Calculated properties

Q: What does DFT-r2SCAN give for the point defect Pd(Ni) in Zr2Pt3NiSi4 (P-4m2, tetragonal) (1 out of 4)?
A: The D(E) averaged from about 0.4 eV below to about 0.4 eV above EF is 0.348 states/eV per atom.

Q: What does HISS give for the (010) surface of NbCoP (Pnma) (5.4 Å film) (remark: doubtful: it includes the strain energy of another functional's geometry)?
A: The surface formation energy is 2.92 J m⁻².

Task: estimate the DFT-HSE06 result for the neutral point defect V(Pt) in Sc2IrPt (Cmmm, orthorhombic) (vs. pure elements, 32 atoms/cell) (remark: doubtful: it includes the strain energy of another functional's geometry).
Answer: E_f 2.02 eV

Task: estimate the DFT-r2SCAN result for the (010) facet of ZrTaW2C4 (P21/m, monoclinic) (d_slab = 4.7 Å).
Answer: surface formation energy 3.15 J m⁻²